{"compound": "BaCdAsI", "space_group": "R-3m", "method": "r2SCAN+rVV10", "splitting of the top two valence bands [eV]": 0.00}
{"compound": "KNaBeF4 (potassium sodium beryllium fluoride)", "space_group": "P21/m", "method": "r²SCAN", "splitting of the top two valence bands [eV]": 0.01}
{"compound": "V10Ga6C (vanadium gallium carbide)", "space_group": "P-31m", "method": "r²SCAN", "mean Bader charge on vanadium atoms [e]": 0.83, "mean Bader charge on gallium atoms [e]": -1.07, "mean Bader charge on carbon atoms [e]": -1.88}
{"compound": "Ti3GeO8", "space_group": "C222", "method": "r²SCAN", "mean atoms-in-molecules (AIM) basin volume for Ti [Å³]": 6.9, "mean atoms-in-molecules (AIM) basin volume for Ge [Å³]": 6.2, "mean atoms-in-molecules (AIM) basin volume for O [Å³]": 13.4}
{"compound": "C2H3F2NO", "space_group": "P21/c", "method": "r2SCAN+rVV10", "C 2p PDOS per atom integrated over occupied states": 1.9, "band center ε_2p − E_VBM of occupied C states [eV]": -6.05, "H 1s PDOS per atom integrated over occupied states": 0.5, "band center ε_1s − E_VBM of occupied H states [eV]": -6.34, "O 2p PDOS per atom integrated over occupied states": 4.7, "band center ε_2p − E_VBM of occupied O states [eV]": -2.43}
{"compound": "ScPd4Zn3 intermetallic", "space_group": "R-3m", "method": "r²SCAN", "Sc 3d PDOS per atom integrated over occupied states": 1.8, "occupied Sc 3d band center relative to the Fermi level [eV]": -2.98, "Pd 4d PDOS per atom integrated over occupied states": 9.5, "occupied Pd 4d band center relative to the Fermi level [eV]": -3.43, "Zn 3d PDOS per atom integrated over occupied states": 10, "occupied Zn 3d band center relative to the Fermi level [eV]": -7.42}
{"compound": "MgCd(NO2)4·2H2O", "space_group": "C2/c", "method": "r²SCAN", "ΔE_hull [meV per atom]": 99, "energy of cohesion [eV per atom]": 3.80, "calculated density [g/cm³]": 2.51}
{"compound": "Mg5AgIn6 intermetallic", "space_group": "Immm", "method": "r²SCAN", "Fermi-level density of states [per eV per atom]": 0.36}
{"compound": "SmCoC2 (samarium cobalt carbide)", "space_group": "Cc", "method": "r²SCAN", "Fermi-level density of states [per eV per atom]": 0.16}
{"compound": "K4Pu3HfS8", "space_group": "R-3m", "method": "r2SCAN+rVV10", "main component Vzz of the EFG tensor at Hf [×10²¹ V/m²]": -0.24, "η of the EFG at Hf": 0.00, "Hf quadrupolar coupling magnitude [MHz]": 19.2, "highest zero-field quadrupole resonance frequency of the Hf nuclei [MHz]": 4.10}
{"compound": "Sc5Al2Bi intermetallic", "space_group": "I4/mcm", "method": "r²SCAN", "Sc 3d PDOS per atom integrated over occupied states": 1.8, "occupied Sc 3d band center relative to the Fermi level [eV]": -1.46, "Al 3p PDOS per atom integrated over occupied states": 2.7, "occupied Al 3p band center relative to the Fermi level [eV]": -1.97, "Bi 6s PDOS per atom integrated over occupied states": 1.6, "occupied Bi 6s band center relative to the Fermi level [eV]": -11.79}
{"compound": "ordered Ga0.5Al0.5As0.5P0.5", "space_group": "R3m", "method": "r²SCAN", "mean Bader charge on gallium atoms [e]": 0.88, "mean Bader charge on aluminum atoms [e]": 2.13, "mean Bader charge on arsenic atoms [e]": -1.78, "mean Bader charge on phosphorus atoms [e]": -1.23}